Calculated properties

According to r²SCAN+rVV10, a short-circuited WN(0001)/Hf$_{0.5}$Zr$_{0.5}$O$_2$(111)/WN(0001) capacitor with a polar Pca2_1 film and W-terminated electrodes (6 cation planes thick, ordered alloy, NiAs-type WN strained to fit the film, abrupt single-domain model, polarization counted from cubic fluorite, at the interface that the polarization points away from) (remark: not checked against measurements) has an areal density of contacts from the film's O to the electrode's W of 15.5 per nm², a shortest length of contacts from the film's O to the electrode's W of 1.98 Å, a mean length of contacts from the film's O to the electrode's W of 2.20 Å, an areal density of contacts from the film's Hf to the electrode's W of 15.5 per nm², a shortest length of contacts from the film's Hf to the electrode's W of 2.99 Å and a mean length of contacts from the film's Hf to the electrode's W of 3.39 Å.
At the RPBE on rescaled r²SCAN geometries level, a free-standing 1.47 nm diameter [110] nanowire of Al in Fm-3m (30 atoms per repeat) shows a density of states at the Fermi level of 0.333 states/(eV atom).
According to r²SCAN+rVV10, one Kr atom in hydrogenated amorphous silicon carbonitride (a-SiCN:H, 21 at.% H, Si$_{46}$N$_{32}$C$_{26}$H$_{28}$ cell) (site of lowest insertion energy in one supercell, nearest atom of the unperturbed glass 1.69 Å from its center, tightest contact Kr–H 2.55 Å, thermal motion neglected) (remark: the glass is a bond-switching model; bonds of the glass change; counted from a lower form of the glass) has a Bader charge of Kr of 0.00 e, a largest displacement of an atom of the glass of 3.23 Å and a strain energy of the glass of 0.01 eV.
At the r²SCAN+rVV10 level, CH$_4$ on the bare In$_2$O$_3$(111) surface, bixbyite structure (undissociated, 0.56 molecules/nm²) shows a shortest nonbonded distance from adsorbate C to surface In of 3.25 Å and a largest change in C-H bond length on adsorption of 0.006 Å.